Computed values

Calculations on Ni2MnPt6Fe3 (No. 12) with PBEsol (remark: not the ground state) yield an alloy formation enthalpy from the Cmmm parent compounds FePt2Ni and FePt2Mn of -22.92 meV per atom, a Poisson's ratio (Voigt–Reuss–Hill average) of 0.307, a longitudinal acoustic velocity (polycrystalline average) of 4.835 km s⁻¹, a polycrystalline shear wave velocity of 2.552 km s⁻¹ and a Θ_D (elastic) of 357.9 K.